DFT results

At the SG4 level, Sc₂SiSe in C2/m, no. 12 shows a volume of 19.7 Å³/atom.
At the HSE06 level, TaWRu₆ in P4/mmm, no. 123 shows a volume of 14.1 Å³/atom.
At the PBEsol level, LaPdMnGe₂ in F222, no. 22 shows a volume of 18.7 Å³/atom.
At the PET-OMat-S (machine-learned potential) level, B₄P₂AsSb in Amm2, no. 38 shows a volume of 13.8 Å³/atom.
At the PET-MAD-S 1.6 (machine-learned potential) level, Sr₂Ag₃In in Cm, no. 8 (under an applied pressure of 3 GPa) shows a volume of 24.9 Å³/atom.
At the PET-OMat-S (machine-learned potential) level, Cs2Na3LiSbAs in Pm shows a volume of 35.8 Å³/atom.
According to B1WC, Pb₂HgZnTe₄ in Pmm2, no. 25 has a volume of 37.8 Å³/atom.
According to HSE06+D3(BJ), BiAlSb₂S₆ in R3m, no. 160 has a volume of 22.0 Å³/atom.
At the r²SCAN+D3(BJ)-ATM+SOC level, AgGaP₂Se₅S in P1, no. 1 shows a volume of 23.4 Å³/atom.
At the MACE-MPA-0 (machine-learned potential) level, Hf₂Nb₅ in R-3m, no. 166 shows a volume of 19.3 Å³/atom.
At the r²SCAN+rVV10 level, Sc3Bi2 in R-3m shows a volume of 26.7 Å³/atom.
According to PBEsol, SrCa₂Zr₃N₆ in C2/m, no. 12 has a volume of 13.4 Å³/atom.
According to WC, Nb₂Pd in P4/nmm, no. 129 has a volume of 16.7 Å³/atom.
According to PBEsol, Na₆B₂AsP₃ in R3, no. 146 has a volume of 22.6 Å³/atom.
According to HSE06, Pb₂ZrTaO₆ in R3m, no. 160 has a volume of 13.8 Å³/atom.
At the PBEsol level, BaCaLi₂Zn₂ in P-3m1, no. 164 shows a volume of 26.1 Å³/atom.
According to r2SCAN, YScAg₂Ge₂ in P3m1, no. 156 has a volume of 19.9 Å³/atom.
According to rVV10, HfZrTa₂Se₈ in C2/m, no. 12 has a volume of 24.3 Å³/atom.
According to SOGGA, SrAgBr₆ in P-1, no. 2 has a volume of 33.9 Å³/atom.
According to r2SCAN, CaFeMnP2 in I-4m2 has a volume of 14.7 Å³/atom.
At the HSE06 level, InGa₃Al₄N₈ in R3m, no. 160 shows a volume of 11.4 Å³/atom.
According to r2SCAN, antiperovskite Co₃InN has a volume of 11.2 Å³/atom.
According to HSE06, Ag5Y in P4/mmm has a volume of 19.9 Å³/atom.
According to LDA, Si₃Ge₂Sn in P3m1, no. 156 has a volume of 22.8 Å³/atom.
According to optB88-vdW, NiTiAl₂ in P3m1, no. 156 has a volume of 14.8 Å³/atom.
According to PET-OMAD-S (machine-learned potential), MgCdS2 in R-3m has a volume of 23.7 Å³/atom.
At the LDA level, HgScOSe in C2/m shows a volume of 17.9 Å³/atom.
According to r²SCAN+D3(BJ), NbW₃S₂Se₆ in P3m1, no. 156 has a volume of 20.2 Å³/atom.
At the PBEsol level, ZrAgAu4 in F-43m shows a volume of 18.3 Å³/atom.
According to MACE-MPA-0 (machine-learned potential), Ag2SrSnCl6 in R3 has a volume of 28.8 Å³/atom.
At the PBEsol level, FePt₂Ni in P4/mmm, no. 123 (+1% (001) biaxial strain) shows a volume of 13.3 Å³/atom.
At the LDA level, BaCuAlSi₂ in I-4m2, no. 119 (uniaxially strained by -0.8% along [001]) shows a volume of 18.8 Å³/atom.